Simulation summary

r²SCAN run on SnGa₂Ca (space group Pnma), tin-site bismuth (Bi_Sn), 1/8 substitution finished: a-axis length = 7.231 Å, unit cell dimension b = 4.662 Å, length of lattice vector c = 11.33 Å, average distance from the dopant site to its 5 nearest neighbors = 2.924 Å, change in average atomic volume = 0.985 %